First-principles data

Cd substituting for Mn in TiMoMn4 in F-43m (1 in 16) was studied in LDA, where its density of states within about 0.4 eV of the Fermi level equals 1.374 states/eV per atom.
A neutral Ru-on-Zn antisite in RuCu3Zn4 in P4/mmm (32-atom cell) was studied in r²SCAN, where its density of states within about 0.4 eV of the Fermi level equals 0.396 states/eV per atom.